Calculated properties

According to TASK, a Ga dangling bond (backed by two As and one O) with Mg in place of the Ga near the interface of Al2O3 on Ga-terminated GaAs(001) (0.7 Å into the GaAs from interface 1, the upper cation-terminated (001) face of GaAs against Al2O3) (remark: one site in one model; one charge is only metastable; the defect moves or rebonds away from this site; the same calculation in HSE06 missed its lab check) has an Et − Ev (+2/+1), GaAs of -0.13 eV, an Et − Ev (+2/0), GaAs of -0.38 eV and an Et − Ev (+1/0), GaAs of -0.64 eV.

According to TASK, Ga on As's site near the interface of pseudomorphic Al0.25Ga0.75As on GaAs(001) (4.9 Å into the Al0.25Ga0.75As from interface 1, at a site bonded to 1 Al + 3 Ga) (remark: one site in one model; one charge is only metastable; not converged with the cell's size; the same calculation in HSE06 missed its lab check) has an Et − Ev (+2/+1), GaAs of -0.44 eV.

At the HISS level, a dangling bond of As3≡Ga• type near the GaAs(110)/HfO2 interface (0.9 Å into the GaAs from interface 1, the upper (110) face of GaAs against HfO2) (remark: one site in one model; the same calculation in HSE06 failed its lab check on Si and SiC) shows an Et − Ev (+1/0), GaAs of 1.22 eV and an Et − Ev (0/-1), GaAs of 1.36 eV.